## interstitial O in amorphous In-Ga-Zn-O with an In:Ga:Zn atomic ratio of 2:1:3, charge -1, with O bonded to Ga at 1.90 Å, Zn at 1.93 Å, Zn at 2.13 Å
r²SCAN results
remark: a learned potential made the glass
Bader charge of that O: -1.01 e